tetragonal CoRu₃Cu₂Al₆ (space group I4mm) / mBEEF (remark: doubtful: it includes the strain energy of another functional's geometry) / mixing enthalpy with respect to P4/mmm Ru₂CuAl₃ and P4/mmm Co₂CuAl₃: 6.508 meV/atom